Calculations on nitrogen on the oxygen site near the interface of SiO2 on polar-face Al0.25Ga0.75N (1.3 Å into the a-SiO2 layer from interface 1 with the (0001) metal face of Al0.25Ga0.75N, bonded to 1 Ga and 2 Si) with TASK (remark: one site in one model; one charge is only metastable; the same calculation in HSE06 missed its lab check) yield a +1/0 CTL relative to the Al0.25Ga0.75N VBM of -0.67 eV. Calculations on silicon on the gallium site near the interface of Si3N4 on polar-face Al0.25Ga0.75N (3.2 Å into Al0.25Ga0.75N from its metal-face (0001) plane, which forms interface 1 with Si3N4) with DFT-HSE06 (remark: one site in one model; one charge is only metastable; this method missed its lab check) yield a 0/-1 CTL relative to the Al0.25Ga0.75N VBM of 3.82 eV. Calculations on an interface-adjacent H interstitial in the Al2O3/Al0.25Ga0.75N(0001) heterostructure (interface 2: amorphous Al2O3 on the (000-1) N-terminated face of Al0.25Ga0.75N, site 2.1 Å into the Al2O3, bonded to 1 O at q = +1, to 2 Al at q = -1) with TASK (remark: one site in one model; one charge is only metastable; the same calculation in HSE06 missed its lab check) yield a +1/0 CTL relative to the Al0.25Ga0.75N VBM of 3.94 eV.